Calculated properties

ordered PbZr0.5Ti0.5O3 in R3m | a calculation of effective masses (r²SCAN on HSE06's structure, without spin-orbit coupling) | hole mass in the lightest direction: 0.66 mₑ | hole mass in the heaviest direction: 0.80 mₑ | holes' distance to the next band at their edge: 0.51 eV | electrons' least distance to the next band, among the states near their edge: 0.00 eV | holes' least distance to the next band, among the states near their edge: 0.41 eV
RbAlW2O8 (rubidium aluminium tungstate) in P-3m1 | r2SCAN | formation energy: -2.56 eV per atom